Simulation summary

CoFeO(PO4) (Pnma); r2SCAN+U; ΔE<sub>f</sub> -2.0 eV/atom
CaBe<sub>2</sub>P<sub>2</sub> (P-3m1); HSE06; ΔE<sub>f</sub> -0.8 eV/atom
Ra2LaNbO6 (C2/m); r2SCANh; ΔE<sub>f</sub> -3.3 eV/atom
Cs<sub>4</sub>CrS<sub>4</sub> (P-42<sub>1</sub>c); PBE; ΔE<sub>f</sub> -1.0 eV/atom
KBiS2 (I41/amd); HSE06+D3; ΔE<sub>f</sub> -0.8 eV/atom
FeRuO<sub>3</sub>F<sub>2</sub> (P-1); r²SCAN; ΔE<sub>f</sub> -1.7 eV/atom
DyIr4Ge2 (P42/mnm, #136); PBE; ΔE<sub>f</sub> -0.5 eV/atom
Sr<sub>2</sub>FeSbO<sub>6</sub> (I4/m); r2SCAN+U; ΔE<sub>f</sub> -2.5 eV/atom
V<sub>7</sub>O<sub>6</sub>F<sub>2</sub> (R-3m); r2SCAN+U+rVV10; ΔE<sub>f</sub> -2.3 eV/atom
InAlSnCl<sub>6</sub> (Pna2<sub>1</sub>); r²SCAN; ΔE<sub>f</sub> -1.4 eV/atom
ScNbN2 (P63/mmc); r²SCAN; ΔE<sub>f</sub> -1.9 eV/atom
K<sub>2</sub>MgH<sub>4</sub> (I4/mmm); r²SCAN; ΔE<sub>f</sub> -0.4 eV/atom
LaMnSi<sub>3</sub> (I4mm); r²SCAN; ΔE<sub>f</sub> -0.4 eV/atom
SrTa<sub>2</sub>O<sub>6</sub> (Cmcm); r²SCAN; ΔE<sub>f</sub> -3.2 eV/atom
ordered Ta<sub>0.5</sub>Nb<sub>0.5</sub>C (Fd-3m); r²SCAN; ΔE<sub>f</sub> -0.7 eV/atom
CuTa<sub>2</sub>WS<sub>6</sub> (Cc); PBE; ΔE<sub>f</sub> -0.9 eV/atom